Computed values

a Si dangling bond (backed by two C and one N) with added S near the interface of nitrided SiO2 on 4H-SiC(11-20), 0.7 Å into the 4H-SiC from interface 2 by HSE (remark: one site in one model; one charge is only metastable; a lower structure may be missing; this method missed its lab check) → transition level above valence band of 4H-SiC (+1/0) -0.24 eV